{"formula": "ordered Sn₁.₅Si₁.₅Pb", "sg": "P3m1", "case": "under biaxial strain of +1% in the (101̄0) plane, other dimensions fixed", "xc": "PET-MAD-S 1.6+D3(BJ) (machine-learned potential)", "lowest zone-centre optic mode frequency (negative when imaginary) [cm-1]": 31.77}
{"formula": "BaSrSbF", "sg": "P4/nmm", "xc": "PET-MAD-S 1.6 (machine-learned potential)", "lowest zone-centre optic mode frequency (negative when imaginary) [cm-1]": 33.03}
{"formula": "Y₃LuB₄", "sg": "Cm", "case": "under biaxial strain of +1.6% in the (001) plane, other dimensions fixed", "xc": "DFT-r2SCAN", "lowest zone-centre optic mode frequency (negative when imaginary) [cm-1]": 109.5}
{"formula": "3R-NbSe2", "sg": "R3m", "case": "+1% biaxial strain in the (0001) plane", "xc": "GFN1-xTB (tight binding)", "remark": "doubtful: it relaxed to a cell whose proportions differ from the given one's by over 8%", "lowest zone-centre optic mode frequency (negative when imaginary) [cm-1]": 89.59}
{"formula": "Ca8AgAu3", "sg": "P422", "xc": "PET-MAD-S 1.6 (machine-learned potential)", "lowest zone-centre optic mode frequency (negative when imaginary) [cm-1]": 24.74}
{"formula": "InGaBP₃", "sg": "Cm", "xc": "PET-MAD-S 1.6 (machine-learned potential)", "lowest zone-centre optic mode frequency (negative when imaginary) [cm-1]": 90.64, "orientation-averaged phonon thermal conductivity at 300 K [W m-1 K-1]": 26.38, "κl,avg (300 K, no isotope scattering) [W m-1 K-1]": 26.90}
{"formula": "Ca₂Rh₃As", "sg": "R3̄m", "xc": "DFT-HSE06", "lowest zone-centre optic mode frequency (negative when imaginary) [cm-1]": 96.70}
{"formula": "AgSnGaF6", "sg": "P3", "case": "+3% biaxial strain in the (0001) plane, other dimensions held", "xc": "DFT-r2SCAN", "lowest zone-centre optic mode frequency (negative when imaginary) [cm-1]": 69.42, "average high-frequency dielectric constant": 2.888, "zero-frequency electronic refractive index (directional average)": 1.700, "birefringence (ne − no)": -0.093}
{"formula": "AgZn2GaSe4", "sg": "I-42m", "case": "+1.2% uniaxial strain along [110]", "xc": "PET-OMat-S+D3(BJ) (machine-learned potential)", "lowest zone-centre optic mode frequency (negative when imaginary) [cm-1]": 37.42}
{"formula": "Ca2BiI", "sg": "R-3m", "xc": "optB88-vdW", "lowest zone-centre optic mode frequency (negative when imaginary) [cm-1]": 43.57}
{"formula": "VP", "sg": "Cmcm", "xc": "DFT-HSE06", "lowest zone-centre optic mode frequency (negative when imaginary) [cm-1]": 159.4}
{"formula": "CrCu5", "sg": "Cmmm", "case": "on the lattice of CrRh5", "xc": "DFT-r2SCAN", "lowest zone-centre optic mode frequency (negative when imaginary) [cm-1]": 111.9}